Simulation summary

With DFT-r2SCAN, we obtain for Ba1 Ca1 Co4 Ga8 Mg4 Sr2 in #139 an average volume per atom of 21 Å^3/atom.
Calculations on ordered Mg1.75Cd0.25Si in #215 with PET-OMAD-S (machine-learned potential) yield an average volume per atom of 21 Å^3/atom.
Calculations on Co4FePtNi12 in P-1 with MACE-MPA-0 (machine-learned potential) yield an average volume per atom of 11 Å^3/atom.
Calculations on Br1 Cl3 F2 Sn1 Tl2 in #5 with r2SCAN+rVV10 yield an average volume per atom of 25 Å^3/atom.